Simulation summary

Calculations on an In atom (bonded to 5 O at 2.05 to 2.49 Å) in amorphous In-Ga mixed oxide with a molar In-to-Ga ratio of 2:1 (quenched sample no. 6, free of defects) with r2SCAN with semicore states (remark: such values missed their lab check, which had only other elements; a learned potential made the glass) yield a C_Q(¹¹⁵In) of 183 MHz. Calculations on an In atom (bonded to 6 O at 2.07 to 2.34 Å) in a-InGaZnO (In:Ga:Zn = 1:3:2) (quenched sample no. 6, free of defects) with r2SCAN with semicore states (remark: such values missed their lab check, which had only other elements; a learned potential made the glass) yield a C_Q(¹¹⁵In) of 187 MHz. Calculations on an In atom (bonded to 6 O; 3.59 Å from the defect) at an O vacancy (charge 0; the missing O was bonded to 3 In and 1 Zn; nearest metals In at 1.9 Å, In at 2.2 Å, Zn at 2.5 Å, In at 2.6 Å and Ga at 3.2 Å) in a-InGaZnO (In:Ga:Zn = 4:1:1) with HSE06 on r2SCAN geometries (remark: such values missed their lab check, which had only other elements; a learned potential made the glass) yield a C_Q(¹¹⁵In) of 262 MHz. Calculations on an In atom (bonded to 6 O; 3.79 Å from the defect) at an O vacancy (charge 0; the missing O was bonded to 2 In and 2 Ga; nearest metals Ga at 1.7 Å, In at 2.3 Å, Ga at 2.4 Å, In at 2.5 Å and Ga at 3.5 Å) in amorphous In-Ga oxide (In:Ga = 3:1) with HSE06 on r2SCAN geometries (remark: such values missed their lab check, which had only other elements; a learned potential made the glass; the structure isn't a minimum in HSE06; it may ionize in a larger cell) yield a C_Q(¹¹⁵In) of 69 MHz. With r2SCAN, we obtain for an In atom (bonded to 6 O; 2.76 Å from the defect) at interstitial H (charge +1; as a hydroxyl; nearest metals Zn at 2.5 Å, Zn at 2.5 Å, Zn at 2.5 Å, In at 2.7 Å and In at 2.8 Å) in amorphous In-Zn mixed oxide with a molar In-to-Zn ratio of 1:1 (remark: such values missed their lab check, which had only other elements; a learned potential made the glass; includes a lasting rearrangement of the glass) a C_Q(¹¹⁵In) of -103 MHz and a quadrupolar asymmetry of 0.87. With r2SCAN with semicore states, we obtain for an In atom (bonded to 5 O at 2.05 to 2.54 Å) in amorphous In-Ga-Zn oxide (In:Ga:Zn = 1:2:1) (defect-free, quenched sample 7) (remark: such values missed their lab check, which had only other elements; a learned potential made the glass) a C_Q(¹¹⁵In) of -366 MHz. With r2SCAN, we obtain for an In atom (bonded to 5 O; to 6 O without the defect; 3.87 Å from the defect) at an O vacancy (charge +2; the missing O was bonded to 2 In and 2 Zn; nearest metals In at 2.1 Å, Zn at 2.4 Å, In at 2.5 Å, Zn at 2.7 Å and Zn at 2.9 Å) in a-InGaZnO (In:Ga:Zn = 5:1:3) (remark: such values missed their lab check, which had only other elements; a learned potential made the glass; includes a lasting rearrangement of the glass) a C_Q(¹¹⁵In) of 194 MHz and a quadrupolar asymmetry of 0.28. Calculations on an In atom (bonded to 5 O; to 6 O without the defect; 2.18 Å from the defect) at an O vacancy with one H 3.5 Å away (charge -1; as H on metal; the missing O was bonded to 3 In and 1 Zn; the metals nearest to the vacant site are In at 1.9 Å, In at 2.2 Å, In at 2.2 Å, In at 2.4 Å and Zn at 2.9 Å) in a-InGaZnO (In:Ga:Zn = 4:2:3) with LAK on r2SCAN geometries (remark: such values missed their lab check, which had only other elements; a learned potential made the glass; it may ionize in a larger cell; metals trap two of the electrons, and in HSE06 such forms are almost never as stable as charge +1) yield a C_Q(¹¹⁵In) of 192 MHz. With HSE06 on r2SCAN geometries, we obtain for an In atom (bonded to 6 O; 3.49 Å from the defect) at interstitial H (charge -1; as H on metal; nearest metals Zn at 2.0 Å, In at 2.0 Å, Zn at 2.0 Å, Zn at 2.3 Å and Zn at 3.1 Å) in amorphous In-Zn mixed oxide with a molar In-to-Zn ratio of 2:1 (remark: such values missed their lab check, which had only other elements; a learned potential made the glass; it may ionize in a larger cell; usually not the lowest form at this charge; the sign means little, as η is near 1) a C_Q(¹¹⁵In) of -142 MHz. With LAK on r2SCAN geometries, we obtain for an In atom (bonded to 5 O; to 6 O without the defect; 2.88 Å from the defect) at an O vacancy (charge +2; the missing O was bonded to 3 In and 1 Ga; nearest metals Ga at 2.0 Å, In at 2.3 Å, In at 2.4 Å, In at 2.9 Å and In at 3.5 Å) in a-InGaZnO (In:Ga:Zn = 10:1:1) (remark: such values missed their lab check, which had only other elements; a learned potential made the glass; includes a lasting rearrangement of the glass) a C_Q(¹¹⁵In) of 345 MHz. With r2SCAN with semicore states, we obtain for an In atom (bonded to 5 O at 2.04 to 2.25 Å) in a-InGaZnO (In:Ga:Zn = 1:1:4) (quenched sample no. 6, free of defects) (remark: such values missed their lab check, which had only other elements; a learned potential made the glass; the sign means little, as η is near 1) a C_Q(¹¹⁵In) of 289 MHz. With LAK on r2SCAN geometries, we obtain for an In atom (bonded to 6 O; 3.47 Å from the defect) at an O vacancy (charge +2; the missing O was bonded to 2 In and 2 Ga; nearest metals Ga at 2.1 Å, In at 2.3 Å, Ga at 2.4 Å, In at 2.7 Å and Ga at 3.3 Å) in a-InGaZnO (In:Ga:Zn = 2:3:1) (remark: such values missed their lab check, which had only other elements; a learned potential made the glass) a C_Q(¹¹⁵In) of -232 MHz.